* rock-salt SrS in Fm-3m: DFT-LDA directional harmonic mean hole mass ⟨1/m_h*⟩⁻¹ 0.481 m_0
* InGaS2 in Pmn21: GGA-PBEsol directional harmonic mean hole mass ⟨1/m_h*⟩⁻¹ 0.482 m_0
* Ga₂ScAlAs₄ in #6, 1/1 SL: GGA-PBE (remark: doubtful) directional harmonic mean hole mass ⟨1/m_h*⟩⁻¹ 0.123 m_0
* GeSiO4 in P21: GGA-PBEsol (remark: doubtful) directional harmonic mean hole mass ⟨1/m_h*⟩⁻¹ 2.759 m_0